We ran r2SCAN on H interstitial in amorphous In-Ga-Zn-O (In:Ga:Zn = 2:1:2) (charge -1, with H bonded to In at 1.86 Å, In at 1.96 Å, and 2.63 Å from the nearest O) (remark: a learned potential made the glass; this method's wavenumbers just missed their lab check) and found that its highest harmonic wavenumber of H is 1528 cm-1 and its Bader charge of H is -0.45 e.